Calculations on dissolved Ni in TiSi2 in Fddd (rich limits set by the pure elements or spontaneous vacancies, ignoring other compounds) with PBEsol on r2SCAN geometries (remark: the same calculation in r2SCAN missed its lab check; this route is in doubt) yield an activation energy for Ti-vacancy-mediated diffusion at equilibrium under Ti-rich conditions, referenced to the most stable site of 9.57 eV and an equilibrium activation energy Q for diffusion via Ti vacancies in the Si-rich limit, measured from its lowest-energy site of 5.81 eV. With RPBE on r2SCAN geometries, we obtain for Au solute in pentatitanium trisilicide in No. 193 (chemical potentials bounded by the elemental phases or spontaneous vacancy formation, competing compounds not considered) (remark: the same calculation in r2SCAN missed its lab check) an activation energy for Ti-vacancy-mediated diffusion at equilibrium under Ti-rich conditions, referenced to the most stable site of 6.62 eV and an equilibrium activation energy Q for diffusion via Ti vacancies in the Si-rich limit, measured from its lowest-energy site of 3.70 eV. With DFT (r2SCAN), we obtain for dissolved Si in Ti2N in P42/mnm (rich limits set by the pure elements or spontaneous vacancies, ignoring other compounds) (remark: this method missed its lab check) an activation energy for Ti-vacancy-mediated diffusion at equilibrium under Ti-rich conditions, referenced to the most stable site of 7.89 eV and an equilibrium activation energy Q for diffusion via Ti vacancies in the N-rich limit, measured from its lowest-energy site of 3.39 eV.